First-principles data

amorphous indium gallium oxide with an atomic In:Ga ratio of 1:1, O atom (neighbours Ga at 1.85 Å (which has 4 O), In at 2.04 Å (4 O), In at 2.14 Å (6 O); H at 2.26 Å; 2.26 Å from the defect) at interstitial H (charge -1; as H on metal; nearest metals Ga at 1.5 Å, In at 1.9 Å, In at 3.1 Å, Ga at 3.2 Å and Ga at 3.2 Å) by HSE06 ΔSCF on r2SCAN geometries (remark: not checked against measurements; a learned potential made the glass; usually not the lowest form at this charge; without the cell's charged background, about 0.2 eV higher per unit of positive charge) → O 1s chemical shift in binding energy, referenced to the average of all O sites in the defect-free film -0.29 eV
H interstitial near where pseudomorphic Al0.5Ga0.5N meets the (0001) face of GaN, 5.3 Å into GaN, measured from its Ga-face (0001) junction with Al0.5Ga0.5N (interface 1), N coordination 1 at defect charge +1, Ga coordination 3 at defect charge -1 by HISS (remark: one site in one model; shallow levels aren't counted) → stable charge state at the VBM of GaN 1 e, most stable defect charge when the Fermi energy is at the bottom of the GaN conduction band -1 e
clean Mo(110) surface, surface Mo atom (bonded to H and 10 Mo, and to Si of the adsorbate; 0.1 Å above the adsorbate-free surface's top heavy atom; one of 2 alike) beside reacted SiH2I2 (split into Si (on Mo), 2 × H (on Mo) and 2 × I (on Mo)), at a coverage of 0.89/nm² by PBEsol ΔSCF on r2SCAN+rVV10 geometries (remark: its lab check passed, but had no case like this; other products may be lower) → Mo 3d5/2 BE (vs. EF, one-point calibration to experiment) 227.74 eV, XPS chemical shift of Mo 3d5/2 from the substrate component -0.15 eV
a-SiO2 with an OH site density of 4.1 sites/nm², reaction O-H* + Ru(cymene)(chd) → O-Ru(cymene)(chd·H)* (Ru(cymene)(chd) = (1,3-cyclohexadiene)(p-cymene)ruthenium), 1.45 nm² periodic slab, gas held at 10 Pa by transition-state theory on rev-vdW-DF2//r2SCAN+rVV10 (remark: this method missed its lab check on sticking probabilities; a lower path may exist; one patch of a glass that a learned potential made; the product can fall back, so it assumes a further step that takes 1 s; the saddle may be that of another motion; the slab has a lower form) → log10 of the net rate per site in s⁻¹ at 150 °C, for this reaction in the absence of competing ones -5.7, log10 of the net rate per site in s⁻¹ at 250 °C, for this reaction in the absence of competing ones -7.7, log10 of the net rate per site in s⁻¹ at 350 °C, for this reaction in the absence of competing ones -9.1, log10 of the net rate per site in s⁻¹ at 450 °C, for this reaction in the absence of competing ones -10.1
clean (100)-oriented TiN surface, reaction RuCp2 → C10H9Ru* + H* (by C-H scission, on the surface's metal atoms; RuCp2 = bis(cyclopentadienyl)ruthenium) at a full inhibitor layer of trimethoxy(propyl)silane (bound by Si(nPr)(OMe)3 → SiC5H13O2* + CH3O*; 1.7 per nm²), 1.78 nm² periodic slab, gas held at 10 Pa by transition-state theory on rev-vdW-DF2//r2SCAN+rVV10 (remark: not checked against measurements; no saddle was found; the products lie above the transition state; with estimated vibrations) → log10 of the reactive uptake coefficient at 250 °C -21.1
gas-phase reaction Zn(C2H5)Br → Zn(C2H5) + Br by r2SCAN-D4//PBE0-D3(BJ) (remark: not checked against measurements) → ΔHr(T = 298 K) 394.7 kJ mol⁻¹
layered hexagonal phase of AlN with a boron cation fraction of 8.33%, constrained to stay flat, in-plane lattice fixed to that of wurtzite (0001) at +2% biaxial strain, one Al44B4N48 special quasirandom structure by LDA (remark: not checked against measurements) → ΔE relative to the wurtzite film 267.7 meV per formula unit
bare (010) surface plane of NiSi (Pnma indexing, shortest cell edge along b), reaction MoCl5 → MoCl4* + Cl* at a full inhibitor layer of aniline (bound by aniline → C6H6N* + H*; 2.7 per nm²), less one molecule per cell,, simulation cell cross-section 1.13 nm² by r2SCAN+rVV10 (remark: not checked against measurements; other bonds change too; the slab has a lower form) → reaction energy with the products still adsorbed, referenced to the separated reactants -4.07 eV
SiH3(NMe2) adsorbed on Si(100)-(2×1), with one F on each dimer atom, non-dissociative adsorption, θ = 0.85 nm⁻² by r2SCAN+rVV10 (remark: at best metastable, as a reacted form is lower in r2SCAN+rVV10) → deformation energy of the surface 0.03 eV, deformation energy of the adsorbate 0.02 eV, interaction term of the adsorption energy, with adsorbate and surface in their deformed geometries -0.55 eV, nonlocal dispersion contribution to the adsorption energy -0.25 eV
corundum (Al2O3), P substitutional on Al (P_{Al}), isotropic average, with 1e20 neutral defects per cm³ by r2SCAN + T-matrix and Boltzmann transport (remark: this method missed its lab check) → κph at T = 200 K 54.4 W/(m·K), κph at T = 400 K 23.0 W/(m·K), κph at T = 600 K 15.4 W/(m·K)
the aqueous conversion of [SiF2(OH)2(H2O)] (trigonal bipyramidal, singlet) to [SiF2(OH)2] (tetrahedral, singlet), balanced by liquid water by ωB97M-V/SMD//B3LYP-D4 with 12 explicit outer waters and a learned potential's vibrations (remark: not checked against measurements; unsure by about 10 kJ/mol) → ΔG° at 25 °C 7.0 kJ mol⁻¹
gas-phase oxidative addition Rh(C2H4)(acac) + H2O → RhH(C2H4)(acac)(OH), acac: acetylacetonate by transition-state theory with Eckart tunneling on ωB97M-V//ωB97X-D3(BJ) (remark: this method missed its lab check on rates; may be far slower at low pressure) → log10 k at 100 °C (high-pressure limit, k in cm³ molecule⁻¹ s⁻¹) -16.4, log10 k at 200 °C (high-pressure limit, k in cm³ molecule⁻¹ s⁻¹) -15.9, log10 k at 300 °C (high-pressure limit, k in cm³ molecule⁻¹ s⁻¹) -15.4, log10 k at 400 °C (high-pressure limit, k in cm³ molecule⁻¹ s⁻¹) -15.1
gas-phase ion-pair formation e⁻ + SbH2Ph → SbHPh⁺ + H⁻ + e⁻ by r2SCAN-D4//ωB97X-D3(BJ) (remark: not checked against measurements) → 0 K thermochemical threshold energy 9.39 eV
cleavage of hydrogen from surface-bound CH3CH2CH, with CH3CH2C and H both staying adsorbed, on Al3Ta(110) terminated by aluminum by r2SCAN+rVV10//rev-vdW-DF2 (remark: not checked against measurements) → ΔEr (each adsorbed species calculated separately) 0.60 eV
ferroelectric LiTaO3 (R3c), interstitial Na atom (Na_{i}) by r²SCAN (remark: a lower state may be missing; the guest may have taken a host atom's site) → unpaired-spin count for q = +1 0.0
B2H6 adsorbed on bare NiAl(110), coverage 1.08 per nm², intact by r2SCAN+rVV10 (remark: partly dissociated, with a bond stretched by over 18%; at best metastable, as a reacted form is lower in r2SCAN+rVV10) → shortest adsorbate–surface B–Ni distance 2.08 angstrom, shortest adsorbate–surface H–Ni distance 1.51 angstrom, largest Δr(B–H) upon adsorption 0.236 angstrom